crystal	symmetry	system	functional	remark	result
Mg2Si2P2SbAs	#1	-	r2SCAN+D4	-	volume 23 Å³ per atom
TaPt2S3Se3	#156	-	rVV10	without LO-TO splitting	top optical phonon 312 cm⁻¹
ZrPdSi2	R-3m	-	PET-OMat-S (machine-learned potential)	-	lowest optical phonon at the zone centre (negative if imaginary) 142.2 cm⁻¹
Pt4SiGe3	Cm	-	TASK	-	calculated band gap 0.0 eV
BaMgPd2In2	#164	-	r2SCAN-L	-	density of states within about 0.2 eV of the Fermi level 0.548 states/eV per atom
LaMnSi2	#63	-	hybrid DFT (HSE06)	-	calculated band gap 0.0 eV
Mo3As	Pm-3n	on the lattice of Nb3As	WC	doubtful	density of states within about 0.2 eV of the Fermi level 0.836 states/eV per atom
Sc2TiC2	C2/c	-	PBEsol+DMFT	-	largest lasting moment of a d shell in the paramagnet 0.083 μB; largest instantaneous moment of a d shell 1.508 μB; mass enhancement of the quasiparticles 1.028